- Na3SmBr6 in R-3, Hf on Sm's site: r2SCAN+rVV10 with HSE06 band edges emission FWHM at 300 K for hole capture in charge state 0 0.46 eV
- orthorhombic GaNdBaO₄ in P2₁2₁2₁, #19, vanadium-for-Ga substitution: r2SCAN with HSE06 band edges emission FWHM at 300 K for hole capture in charge state +1 0.68 eV